Computed values

[DFT-r2SCAN] Ti₅TaN₆ (space group C2/m), dilute limit of C doping: N-site substitutional solution enthalpy of C = -0.91 eV, heat of solution of carbon on the nitrogen sublattice at the solubility limit = 0.07 eV, ΔV per C-for-N substitution = 1.3 Å^3
[DFT-r2SCAN] YTaN₂ (space group Pnma), dilute limit of C doping: N-site substitutional solution enthalpy of C = -0.55 eV, heat of solution of carbon on the nitrogen sublattice at the solubility limit = 0.43 eV, ΔV per C-for-N substitution = 0.9 Å^3
[DFT-r2SCAN] Hf₁₁N₁₂ (space group P1̄), dilute limit of C doping: N-site substitutional solution enthalpy of C = -0.45 eV, heat of solution of carbon on the nitrogen sublattice at the solubility limit = -0.09 eV, ΔV per C-for-N substitution = 2.2 Å^3
[DFT-r2SCAN] Ga₂Hf₅N₃ (space group R3̄m), dilute limit of C doping: N-site substitutional solution enthalpy of C = -1.95 eV, heat of solution of carbon on the nitrogen sublattice at the solubility limit = -0.14 eV, ΔV per C-for-N substitution = 2.4 Å^3